Formula; Symmetry; System; Method; Remark; Result
hydroxylated α-Al₂O₃(0001) with a bridging OH density of 15.3 nm⁻²; -; band of the O-H stretch of hydrogen-bonded OH bonded to two Al (one mode per cell) at the reacting site after the step O-H* + SiH3(NSi2H6) → O-SiH3* + disilazane, 1.4 nm² cell; r2SCAN+rVV10; "such values missed their lab check in r2SCAN+rVV10; the product may have lower forms; rough for a hydrogen-bonded group"; anharmonic wavenumber ν̃_anh (Morse approximation) 3573 cm-1
otherwise clean Si(001)-(2×1) surface whose top layer is Ge; -; "reaction C3H7* → H* + C3H6(g) (β-hydride elimination; the group's β H atom goes to a surface Ge atom that is two bonds from its site) at the two atoms of one dimer (Ge-C3H7 and Ge-H), 2.36 nm² cell"; RPBE//r2SCAN+rVV10; "not checked against measurements; a state with two lone dangling bonds may have a lower, spin-polarized form"; "energy of reaction including desorption of the gaseous product 1.34 eV; reaction energy to the adsorbed products, before desorption 1.17 eV; volatile by-product desorption energy 0.16 eV"
Nb; Im-3m; dissolved Zn; optB86b-vdW on r2SCAN geometries; the same calculation in r2SCAN missed its lab check; activation energy for interstitial diffusion at equilibrium, referenced to the most stable site 3.23 eV
GaAlAs2 (P-4m2) with C on 12.5% of the Al sites (1.4×10²¹ cm⁻³); -; ordered alloy, periodic array of neutral dopants, at the undoped r2SCAN lattice, no spin-orbit coupling; DFT-r2SCAN; not checked against measurements; "total magnetic moment per dopant 0.32 Bohr magnetons; μ(C) 0.05 Bohr magnetons; magnetic moment on the atoms neighboring C 0.06 Bohr magnetons"
wurtzite AlN; P63mc; Ge on Al's site next to Li on Al's site, charge +1, spin 1, about C1 symmetry, nucleus: N with 3 Al at 1.89 to 1.90 Å and 1 Li at 2.30 Å, 3.45 Å from the atom with the most spin; DD-PBE0 on HSE06 geometries; the ground state is unsure; "¹⁴N isotropic hyperfine coupling constant 9.99 MHz; dipolar hyperfine coupling T of ¹⁴N (A∥ = A_iso + 2T) 17.0 MHz; e²Qq/h (¹⁴N) 5.41 MHz; integrated spin magnetization in the atom's Voronoi volume 0.732 electrons"
monoclinic HfO2; P21/c; Sn on Hf's site next to Sn on Hf's site, in its lowest form at each charge; DD-r2SCAN; not checked against measurements; "ε(+/0) − Ev 0.68 eV; pressure derivative of the (+1/0) level position above the valence-band maximum -3 meV/GPa; pressure coefficient of the energy separation from the (+1/0) level up to the CBM 11 meV/GPa"
beta-gallium sesquioxide; C2/m; silicon–zinc defect pair (SiGa–ZnGa), charge +1, spin 1/2, on the Ga site with 4 O at a mean 1.84 Å and the Ga site with 4 O at a mean 1.84 Å, about C1 symmetry, nucleus: O with 2 Ga at 1.91 to 2.03 Å and 1 Zn at 2.02 Å, with the most spin; PBEsol on HSE06 geometries; -; "¹⁷O isotropic hyperfine coupling constant -35.2 MHz; ¹⁷O anisotropic HFCC A_aniso (A∥ = A_iso + 2A_aniso) -80.4 MHz; ¹⁷O CQ -4.91 MHz; integrated spin magnetization in the atom's Voronoi volume 0.523 electrons"
low-density a-InGaZnO₄ (ρ = 4.75 g/cm³); -; "Ga atom (bonded to 5 O; 3.46 Å from the defect) at an O vacancy (charge +2; the missing O was bonded to 1 In, 1 Ga and 2 Zn; nearest metals Zn at 1.9 Å, Ga at 2.2 Å, In at 2.6 Å, Zn at 2.7 Å and Zn at 3.0 Å)"; DFT-r2SCAN; "not checked against measurements; a learned potential made the glass; includes a lasting rearrangement of the glass; without the cell's charged background, about 0.2 eV higher per unit of positive charge; with the core hole its sign may differ"; "initial-state Ga 1s core-level binding energy shift relative to the Ga average in the defect-free film -0.12 eV; initial-state Ga 1s core-level shift (CLS) from the same atom's binding energy in the pristine structure -0.01 eV"
reaction Mo(CH2CHCH2)Cp(CO)2* + O* → Mo(CH2CHCH2)Cp(CO)* + CO2* on Mo(111); -; -; rev-vdW-DF2; "this method puts whole depositions too far uphill; an adsorbate's ring lies on the surface, and has nearly left its metal"; ΔrE for separately adsorbed species 0.10 eV
amorphous indium zinc oxide with an atomic In:Zn ratio of 5:1; -; O atom (bonded to 4 In at 2.10 to 2.17 Å), defect-free, quenched sample 3; LAK on r2SCAN geometries; "such values missed their lab check; a learned potential made the glass"; ¹⁷O quadrupole coupling constant (C_Q) 1.95 MHz
hafnon (hafnium(IV) silicate); -; tin replacing hafnium (SnHf), net spin 0 μB at charge 0 and 1 μB at charge -1; DFT-HSE06; "one charge is never the lowest (negative U); such barriers missed their lab check, and real ones can be far lower"; "Eb,n (classical, CC diagram, q = 0 before capture) 0.08 eV; non-radiative electron-capture barrier by Marcus theory, starting from charge state 0 0.07 eV"
cubic ceric oxide; -; boron interstitial defect (Bᵢ); DFT-HSE06; "r2SCAN misplaces the host's 4f levels; a lower state may be missing; the host's gap may be too narrow; this method missed its lab check"; "ε(3+/2+) − Ev 2.65 eV; Ec − ε(3+/2+) 0.98 eV; ε(2+/+) − Ev 2.98 eV; Ec − ε(2+/+) 0.65 eV"
germanium (Ge); -; aluminum–lithium defect pair (Al_Ge–Liᵢ), at the measured lattice, charge 0, atom: Ge with 3 Ge at 2.44 to 2.48 Å, 1 Al at 2.48 Å and 1 Li at 2.80 Å, 2.5 Å from the defect; DFT-r2SCAN; -; "ground-state Bader charge of Ge -0.54 e; Ge Bader charge variation ΔQ with respect to the perfect lattice -0.54 e"
surface reaction CH₃CH₂OH(ads) → CH₂CH₂OH(ads) + H(ads) on Cp-covered Rh(111) (1.9 Cp nm⁻²); -; 1.57 nm² cell; optB88-vdW//rev-vdW-DF2; not checked against measurements; ΔrE for separately adsorbed species 0.09 eV
β-Si₃N₄(0001) with surface densities of 6.0 nm⁻² for NH₂ and 6.0 nm⁻² for NH; -; "loss peak (mostly the N-H stretch of hydrogen-bonded NH2 bonded to Si; the lower in wavenumber of 2 such) in the infrared difference spectrum (after less before, reacting groups only, field normal to the surface, 20 cm-1 line width) of the step N-H* + N-Hf(NH2)3* → (N)2Hf(NH2)2* + NH3 (earlier: HfCl4 binds at N-H and loses Cl as HCl, then NH3 replaces the grafted group's Cl with NH2, releasing HCl (three times)), 1.5 nm² cell"; r2SCAN+rVV10; "not checked against measurements; the product may have lower forms"; IR intensity loss per cell (equivalent single line of the same peak height) 100 km/mol
H:Si(100)-2×1 with both atoms of every dimer singly terminated; -; reaction Si-H* + Si3H8 → Si-SiH2(SiH3)* + SiH4 (ligand exchange on a hydrogen-ended surface), 1.18 nm² cell; HSE06-D3(BJ)//r2SCAN+rVV10; its k-points omit Γ, so the gap may be too wide; energy of the slab's lowest unoccupied state relative to the vacuum level after reaction and removal of any gas-phase product -3.37 eV
antipolar Pbca phase of ZrO₂ with 1.56% of anion sites occupied by C and 1.56% of O sites left vacant for charge compensation; -; stress-free, Zr32CO62 cell; DFT-PBEsol; not checked against measurements; relative energy with respect to the ferroelectric Pca2_1 phase -8.9 meV per formula unit
a Si dangling bond (backed by three O) near the interface of SiO2 on Si0.5Ge0.5(001) strained to Si; -; 3.6 Å into the amorphous SiO2 from interface 2, total charge 0, reaction: Si-H + NH3 → Si-NH2 + H2; DFT-HSE06; "one path at one site in one model; an end point may not be fully relaxed; the products have a lower arrangement; not checked against measurements"; Ea,rev 1.63 eV
amorphous indium gallium oxide with an atomic In:Ga ratio of 2:1; -; O atom (bonded to 2 In and 1 Ga at 1.87 to 2.07 Å), defect-free, quenched sample 8; r2SCAN with semicore states; "such values missed their lab check; a learned potential made the glass"; ¹⁷O quadrupole coupling constant (C_Q) 3.96 MHz
O vacancy capturing one H in amorphous In-Si-O (In:Si = 14:1); -; charge +1, with H bonded to In at 1.92 Å, In at 2.07 Å, and 2.61 Å from the nearest O; DFT-r2SCAN; "a learned potential made the glass; this method's wavenumbers just missed their lab check"; "highest-frequency H vibrational mode (harmonic) 1355 cm-1; Bader charge on H -0.48 e"
Mg,W-codoped polar orthorhombic ZrO₂ (Pca2₁) with 3.12% Mg and 3.12% W on the cation sites; -; stress-free, one quasi-random Zr30MgWO64 cell, uniform polarization reversal through the tetragonal structure; HSE06 on r2SCAN+rVV10 geometries; -; calculated bandgap (at the transition state) 4.17 eV
In-Ga-Zn oxide (amorphous, 5:1:6 metal atomic ratio); -; "Zn atom (bonded to 4 O; 2.63 Å from the defect) at interstitial H (charge -1; as H on metal; nearest metals In at 1.8 Å, Ga at 2.2 Å, Zn at 2.6 Å, Zn at 2.7 Å and Ga at 2.9 Å)"; HSE06 on r2SCAN geometries; "such values missed their lab check; a learned potential made the glass; usually not the lowest form at this charge; the sign means little, as η is near 1"; ⁶⁷Zn NMR quadrupolar coupling parameter C_Q -20.5 MHz
HfO₂/SiO₂ on (001) Si₀.₇₅Ge₀.₂₅ coherently strained to silicon; -; "O atom (bonded to 2 Si at 1.66 Å with an angle of 157°; 1.4 Å from the defect's centre; 0.3 Å into the Si0.75Ge0.25 from the Si0.75Ge0.25/SiO2 interface at the channel's upper face) at a Si vacancy (charge -2; 1.7 Å into the Si0.75Ge0.25 from the Si0.75Ge0.25/SiO2 interface at the channel's upper face) in a stack"; HSE06 ΔSCF; "atoms' shifts narrowly missed their lab check; one small model of the interface; the alloy is an ordered stand-in; atoms move off their sites"; O 1s core-level shift relative to the same atom in the defect-free structure -0.88 eV
amorphous gallium zinc oxide with an atomic Ga:Zn ratio of 1:2; -; "O atom (neighbours Ga at 1.85 Å (which has 4 O), Zn at 2.02 Å (4 O), Zn at 2.03 Å (4 O), Zn at 2.20 Å (4 O); 2.89 Å from the defect) at an O vacancy (charge 0; the missing O was bonded to 2 Ga and 1 Zn; nearest metals Ga at 1.5 Å, Ga at 1.6 Å, Zn at 2.0 Å, Zn at 2.7 Å and Zn at 3.6 Å), 1 eV broadening, energy scale calibrated to ZnO's measured peak"; LAK with a full core hole on r2SCAN geometries; "not checked against measurements; a learned potential made the glass"; "X-ray absorption cross-section σ at O K-edge peak 1 of 3 0.94 Mb; O K-edge XANES peak height (absolute cross section, 2nd of 3 peaks) 0.86 Mb; absolute height of the 3rd of 3 oxygen K-edge absorption peaks 0.51 Mb"
SiHCl₃ adsorbate on delta-Ni₂Si(100) indexed with b < a < c, Ni termination, precovered with CO at 5.7 nm⁻²; -; 1.05 nm² cell; rev-vdW-DF2; "this method missed its lab check on clean surfaces; the layer rearranges into a higher form than its reference, and a lower one may exist; it may split as it lands; an adsorbed state may be short-lived"; change in adsorption energy relative to the clean surface (positive = weaker binding) 0.97 eV
amorphous indium gallium oxide with an atomic In:Ga ratio of 1:5; -; "O atom (bonded to 3 Ga; 2.63 Å from the defect) at an O vacancy with one H 3.2 Å away (charge -1; as H on metal; the missing O was bonded to 3 Ga; the metals nearest to the vacant site are Ga at 1.6 Å, In at 1.8 Å, Ga at 2.1 Å, Ga at 3.1 Å and Ga at 3.4 Å)"; DFT-r2SCAN; "such values missed their lab check; a learned potential made the glass; metals trap two of the electrons, and in HSE06 such forms are almost never as stable as charge +1"; "¹⁷O quadrupole coupling constant (C_Q) 5.88 MHz; asymmetry parameter η of the electric field gradient tensor 0.43"
In-Ga-Zn oxide (amorphous, 2:3:1 metal atomic ratio); -; "O atom (bonded to 2 Ga and 2 Zn; 3.60 Å from the defect) at interstitial H (charge -1; as H on metal; nearest metals Ga at 1.9 Å, Ga at 2.0 Å, In at 2.0 Å, Zn at 2.6 Å and In at 3.3 Å)"; DFT-r2SCAN; "not checked against measurements; a learned potential made the glass; usually not the lowest form at this charge; without the cell's charged background, about 0.2 eV higher per unit of positive charge; with the core hole its sign may differ"; "initial-state O 1s core-level binding energy shift relative to the O average in the defect-free film 0.46 eV; initial-state O 1s core-level shift (CLS) from the same atom's binding energy in the pristine structure -0.09 eV"
a free-standing (100) film of 6 cation layers cut from non-polar orthorhombic (Pbcn) Hf0.5Zr0.5O2; -; indexed on a 4.9 × 5.7 × 5.2 Å cell, Hf and Zr in alternate planes, with 1 HF taken up on each face per 30 Å² cell; HSE06 on r2SCAN+rVV10 geometries; not checked against measurements; "surface formation energy (mean of both faces, relative to the crystal and free HF at 0 K) 0.58 J/m^2; E_form from bulk monoclinic P21/c and free molecular HF at 0 K 263.1 meV per cation; energy of the parent bulk crystal relative to the bulk monoclinic (P21/c) phase 84.1 meV per cation"
gallium mononitride (GaN); -; niobium replacing gallium (NbGa), charge +1, spin 1/2, about C1 symmetry, nucleus: Ga with 4 N at 1.93 to 1.96 Å, 3.28 Å from the atom with the most spin, the higher in isotropic coupling's size of 2 such; DFT-HSE06; -; "⁶⁹Ga quadrupole coupling constant 10.5 MHz; ηQ 0.64; integrated spin magnetization in the atom's Voronoi volume 0.010 electrons; s-projected spin magnetization within the atom's PAW sphere 0.005 electrons; atomic p spin population ρp (PAW sphere) 0.006 electrons; Nd↑ − Nd↓ in the atom's PAW sphere 0.001 electrons"
gas-phase formation of NbCl₂F₃ and HF from NbClF₄ and HCl by protonolysis; -; -; CCSD(T)//ωB97X-D3(BJ); the same calculation in ωB97M-V missed its lab check on transition metals' reaction enthalpies; enthalpy of reaction at 298 K 25.2 kJ/mol
scandium-doped HfO₂, antipolar orthorhombic phase (Pbca), 6.25% of cation sites doped, 1.56% of oxygen sites vacant as compensation; -; clamped to the polar phase's (001) plane at -1% biaxial strain, in its own lowest orientation, one quasi-random Hf30Sc2O63 cell; HSE06 on r2SCAN+rVV10 geometries; not checked against measurements; "highest occupied electronic level measured from that of the polar Pca2_1 film, with energies lined up at the anions -0.13 eV; conduction-band offset relative to the polar Pca21 film (anion-aligned) -0.05 eV"
amorphous indium gallium oxide with an atomic In:Ga ratio of 3:1; -; "In atom (bonded to 5 O; 3.29 Å from the defect) at an O vacancy (charge +2; the missing O was bonded to 4 In; nearest metals In at 2.2 Å, In at 2.4 Å, In at 2.7 Å, In at 2.7 Å and In at 3.3 Å)"; DFT-r2SCAN; "such values missed their lab check, which had only other elements; a learned potential made the glass; includes a lasting rearrangement of the glass"; "quadrupole coupling constant C_Q of ¹¹⁵In 147 MHz; asymmetry parameter η of the electric field gradient tensor 0.78"